formula  symmetry  functional  result
La$_{2}$NBr$_{2}$F  Ibam  r2SCAN  n(La 5d) per atom summed over filled states 1.4; centroid of the occupied La 5d PDOS (E$_{VBM}$ = 0) -2.36 eV; n(La 4f) per atom summed over filled states 0.2; centroid of the occupied La 4f PDOS (E$_{VBM}$ = 0) -1.13 eV; n(N 2p) per atom summed over filled states 3.8; centroid of the occupied N 2p PDOS (E$_{VBM}$ = 0) -0.60 eV
Zr$_{2}$P$_{3}$O$_{12}$  Pbcn  r2SCAN  n(Zr 4d) per atom summed over filled states 1.7; band center ε_4d − E$_{F}$ of occupied Zr states -3.90 eV; n(P 3p) per atom summed over filled states 1.0; band center ε_3p − E$_{F}$ of occupied P states -4.96 eV; n(O 2p) per atom summed over filled states 4.9; band center ε_2p − E$_{F}$ of occupied O states -2.68 eV